Computed values

HgAcO6I (P312, no. 149); B1WC; theoretical width of the largest electronic gap close to EF 2.909 eV; theoretical gap between the highest occupied and lowest unoccupied levels 2.909 eV